{"compound": "(11-20)-oriented Hg2CdMgTe4 surface", "space_group": "R3m, #160", "system": "11.5 Å film", "method": "HSE06", "calculated band gap [eV]": 1.59}